First-principles data

an isolated neutral Li–In atom pair (lowest electronic state found, head-on collision, vs. center-of-mass energy) was studied in scalar-relativistic Hartree-Fock (remark: not checked against measurements), where its classical turning point at 1000 eV equals 0.3303 angstrom and its classical turning point at 3000 eV equals 0.1976 angstrom.

an isolated neutral Cr–Co atom pair (lowest electronic state found, head-on collision, vs. center-of-mass energy) was studied in scalar-relativistic LDA (remark: not checked against measurements), where its classical turning point at 1000 eV equals 0.511 angstrom and its classical turning point at 3000 eV equals 0.3541 angstrom.